DFT results

Crystal  Space group  System  Theory  Remark  Result
Cu (copper)  Fm-3m, cubic  freestanding 0.18-nm-thick (100)-oriented thin film, conduction along [001] at 300 K, thickness of 1 atomic plane  r²SCAN  not checked against measurements  ballistic conductance per unit width 3.17 G₀/nm; ballistic electrical conductance divided by cross-section area 1.37 ×10¹⁵ S/m²; ballistic G/A as a fraction of the bulk value 1.24; conductivity relative to bulk at the same constant relaxation time 1.32
MoP (molybdenum phosphide)  P-6m2, hexagonal  freestanding 3.08-nm-thick (10-10)-oriented thin film, thickness: 22 atomic layers, surfaces: nonequivalent, top termination: P, temperature: 300 K, current direction: [1-210]  RPBE on rescaled r2SCAN geometries  not checked against measurements  ballistic conductance per unit width 21.2 G₀/nm; ballistic electrical conductance divided by cross-section area 0.529 ×10¹⁵ S/m²; ballistic G/A as a fraction of the bulk value 0.876; conductivity relative to bulk at the same constant relaxation time 0.717
Mo (molybdenum)  Im-3m, cubic  freestanding 1.12-nm-thick (110)-oriented thin film, 5 atomic layers thick, top surface covered by an ordered nitrogen overlayer at 7.1 atoms nm⁻², T = 300 K, current ∥ [1-1-1]  RPBE on rescaled r2SCAN geometries  not checked against measurements  ballistic conductance per unit width 13.3 G₀/nm; ballistic electrical conductance divided by cross-section area 0.919 ×10¹⁵ S/m²; ballistic G/A as a fraction of the bulk value 0.753; conductivity relative to bulk at the same constant relaxation time 0.518; ballistic conductance ratio G/G_clean (same crystallographic direction) 0.677
Ir (iridium)  Fm-3m, cubic  freestanding 1.11-nm-thick (111)-oriented thin film, 5 atomic layers thick, top surface covered by an ordered nitrogen overlayer at 7.8 atoms nm⁻², T = 300 K, current ∥ [1-21]  RPBE on rescaled r2SCAN geometries  not checked against measurements  Sharvin conductance per unit width with EF shifted by -0.2 eV 19.8 G₀/nm; Sharvin conductance per unit width with EF shifted by -0.1 eV 21.1 G₀/nm; Sharvin conductance per unit width with EF shifted by +0.1 eV 19.6 G₀/nm; Sharvin conductance per unit width with EF shifted by +0.2 eV 20.1 G₀/nm